Compound; Space group; System; measured; Functional; Remark; Result
InAu3O2; Cmme; -; -; DFT-r2SCAN; -; "mass density 10.77 g/cc; avg. NN distance rNN 2.080 Å; cell length a 6.162 Å; unit-cell parameter b 7.550 Å; lattice parameter c 9.778 Å; average distance from the Au site to its 2 nearest neighbors 2.049 Å"
NbO5Ta; Pmc21; (001) plane strained biaxially by -2.25%, remaining dimensions unchanged; -; DFT-r2SCAN; doubtful: a control may not isolate what it is meant to, or may not be quite as described; "hole effective mass (harmonic mean over directions) 4.289 m_e; E_strain 5.989 meV per atom; avg. in-plane stress (+ = tension) -2.227 GPa"
AlAsBN; Pmm2; -; -; DFT-PBEsol; -; "cell length a 2.704 Å; unit-cell parameter b 3.578 Å; lattice parameter c 5.029 Å; mass density 4.324 g/cc; avg. NN distance rNN 1.815 Å; shortest N–neighbor distance in the first coordination shell 1.565 Å"
O6PbSrZr2; Pmm2; (010) plane strained biaxially by +1.6%, remaining dimensions unchanged; -; GW (G0W0 from PBEsol); -; calculated band gap Eg 4.4 eV
AlGa7P6Sb2; Pm; under biaxial strain of -1% in the (001) plane; -; WC; doubtful: so small a gap may close between the k-points; calculated band gap Eg 0.1 eV
Br2Cr2OSe; Pmm2; -; -; rev-vdW-DF2; -; magnetization M 1.0 Bohr magnetons per atom
Co (cobalt); Fm-3m; uniaxial strain ∥ [110]: -1.5%; unstrained Co (A1, Fm-3m): band gap = 0 eV (metallic, no gap); PW91; -; calculated band gap Eg 0.0 eV
CdHgSSe; P3m1; -0.8% uniaxial strain along [0001]; -; DFT-PBEsol; -; "cell length a 4.248 Å; lattice parameter c 6.856 Å; mass density 6.570 g/cc; avg. NN distance rNN 2.560 Å; shortest Cd–neighbor distance in the first coordination shell 2.529 Å; maximum distance from Cd to its first-shell neighbors 2.615 Å"
Al5Ta3; Pmmm; -; -; PET-OMAD-S (machine-learned potential); -; atomic volume 16 Å³ per atom
As2BiO8Sb; Pm; uniaxial strain ∥ [001]: +1%; -; rVV10; -; calculated band gap Eg 3.1 eV
SnO (tin monoxide); -; 2D sheet; -; MACE-MPA-0 (machine-learned potential); -; formation enthalpy -1.3 eV/atom
Li2O (lithium oxide); Fm-3m; under biaxial strain of +1.2% in the (001) plane; -; r2SCAN+D3(BJ); doubtful; softest optical mode frequency at q = 0 (negative if unstable) 469.0 1/cm